Computed values

- aluminum nitride, +1.12% shear deformation between [0001] and [11-20]: PET-MAD-S 1.6 (machine-learned potential) energy relative to the unstrained structure 0.478 meV atom⁻¹, stress in shear 1.315 GPa
- Be2ZnSe3 (space group #9), (001)-plane biaxial strain: +3.6%: PET-OMat-S (machine-learned potential) energy relative to the unstrained structure 22.61 meV atom⁻¹, mean in-plane normal stress in the tension-positive convention 4.886 GPa
- BaAu2O4 (space group #88), [001] axis strained uniaxially by -1.2%: GGA-PBEsol energy relative to the unstrained structure 1.058 meV atom⁻¹, uniaxial stress σ (positive in tension) -1.844 GPa
- Cu2ZnSnS4 (space group I-4), +3.6% biaxial strain in the (001) plane, other dimensions held: DFT-LDA energy relative to the unstrained structure 25.35 meV atom⁻¹, mean in-plane normal stress in the tension-positive convention 5.697 GPa
- 3C-silicon carbide (space group #216), (111)-plane biaxial strain: +3%: WC energy relative to the unstrained structure 31.67 meV atom⁻¹, mean in-plane normal stress in the tension-positive convention 15.49 GPa
- AlBN2 (space group #7), uniaxial [001] strain of +1.5%, laterally clamped: rev-vdW-DF2 energy relative to the unstrained structure 3.669 meV atom⁻¹, uniaxial stress σ (positive in tension) 8.644 GPa
- zinc(II) oxide (space group #156), (0001)-plane biaxial strain: -1.2%: r²SCAN energy relative to the unstrained structure 2.582 meV atom⁻¹, mean in-plane normal stress in the tension-positive convention -2.930 GPa
- RbNaS (space group P4/nmm), +0.5% uniaxial strain along [001]: r²SCAN energy relative to the unstrained structure 0.050 meV atom⁻¹, uniaxial stress σ (positive in tension) 0.128 GPa
- Ag3NbS2TeSe (space group #8), (001)-plane biaxial strain: +2%: GGA-PBEsol energy relative to the unstrained structure 4.430 meV atom⁻¹, mean in-plane normal stress in the tension-positive convention 1.235 GPa
- RbInSe (space group #63), [010] axis strained uniaxially by -1%: MACE-MPA-0 (machine-learned potential) energy relative to the unstrained structure 0.329 meV atom⁻¹, uniaxial stress σ (positive in tension) -0.296 GPa
- Al2PSb (space group #160), (10-10)-plane biaxial strain: -1.5%: r²SCAN energy relative to the unstrained structure 5.098 meV atom⁻¹, mean in-plane normal stress in the tension-positive convention -2.227 GPa
- Al4P3Sb (space group #38), [100] axis strained uniaxially by -3.6%: r²SCAN energy relative to the unstrained structure 11.86 meV atom⁻¹, uniaxial stress σ (positive in tension) -4.751 GPa
- beta-tellurium trioxide, +1.6% biaxial (10-10) strain at constant perpendicular cell length: PET-MAD-S 1.6 (machine-learned potential) energy relative to the unstrained structure 6.140 meV atom⁻¹, mean in-plane normal stress in the tension-positive convention 5.140 GPa
- GeSi7 (space group #25), uniaxial [001] strain of +3%, laterally clamped: GAM energy relative to the unstrained structure 8.127 meV atom⁻¹, uniaxial stress σ (positive in tension) 4.707 GPa
- Ba4SrTe5 (space group #166), [0001] axis strained uniaxially by +1.2%: SevenNet-0 (machine-learned potential) energy relative to the unstrained structure 0.411 meV atom⁻¹, uniaxial stress σ (positive in tension) 0.262 GPa
- TiZrSnS6 (space group Cm), +1.6% biaxial strain in the (001) plane: rVV10 energy relative to the unstrained structure 2.948 meV atom⁻¹, mean in-plane normal stress in the tension-positive convention 1.272 GPa
- alpha-cristobalite germanium oxide (space group #92), (110)-plane biaxial strain: +3%: PET-OMAD-S (machine-learned potential) energy relative to the unstrained structure 3.270 meV atom⁻¹, mean in-plane normal stress in the tension-positive convention 1.165 GPa
- thortveitite (scandium disilicate) (space group #12), (100)-plane biaxial strain: -1.5%: DFT-LDA energy relative to the unstrained structure 4.102 meV atom⁻¹, mean in-plane normal stress in the tension-positive convention -3.613 GPa
- wurtzite zinc(II) selenide (space group #186), (10-10)-plane biaxial strain: -4.5%: r²SCAN energy relative to the unstrained structure 35.52 meV atom⁻¹, mean in-plane normal stress in the tension-positive convention -5.688 GPa
- indium(III) nitride, [11-20] axis strained uniaxially by -2.4%: DFT-LDA energy relative to the unstrained structure 4.516 meV atom⁻¹, uniaxial stress σ (positive in tension) -3.890 GPa
- ZnTaVO6 (space group #1), +3% biaxial (001) strain at constant perpendicular cell length: GGA-PBEsol energy relative to the unstrained structure 10.05 meV atom⁻¹, mean in-plane normal stress in the tension-positive convention 3.568 GPa
- In7Sn2 (space group #162), +1.6% biaxial (11-20) strain at constant perpendicular cell length: OFR2 energy relative to the unstrained structure 3.530 meV atom⁻¹, mean in-plane normal stress in the tension-positive convention 1.403 GPa
- BaZrAsPO8 (space group #8), (001)-plane biaxial strain: -1.6%: PET-OMAD-S+D3(BJ) (machine-learned potential) energy relative to the unstrained structure 2.826 meV atom⁻¹, mean in-plane normal stress in the tension-positive convention -1.907 GPa
- ScInAl2N4 (space group #10), (001)-plane biaxial strain: +2%: OFR2 energy relative to the unstrained structure 12.54 meV atom⁻¹, mean in-plane normal stress in the tension-positive convention 9.844 GPa